Simulation summary

Formula, Case, Functional, Remark, O K-edge absorption onset at a cross section of 0.25 Mb [eV], Absorption-weighted mean photon energy ⟨E⟩ at the O K edge from 528 to 548 eV [eV], Position of the 1st of 2 absorption peaks at the O K edge [eV], O K-edge absorption peak energy (2nd of 2 peaks) [eV]
amorphous-phase InGaZnO4, "O atom (neighbours In at 2.13 Å (which has 5 O), Ga at 2.17 Å (5 O), In at 2.21 Å (5 O), In at 2.25 Å (6 O); 2.35 Å from the defect) at an O vacancy (charge +2; the missing O was bonded to 3 In and 1 Zn; nearest metals In at 2.2 Å, In at 2.4 Å, Zn at 2.5 Å, In at 2.5 Å and Zn at 3.1 Å), broadened by 1 eV, energy scale aligned to the experimental peak of ZnO", r2SCAN with a full core hole, such values missed their lab check; a learned potential made the glass, 531.32, 538.13, 532.4, 538.9